[DFT (PBE)] (010)-oriented In3PSb2 surface (space group Imm2), d_slab = 6.7 Å: ionization potential (IP) = 4.76 eV
[PBE+D3(BJ)] Ga2TeSe (space group P3m1), sheet, 4 layers thick: ionization potential (IP) = 4.72 eV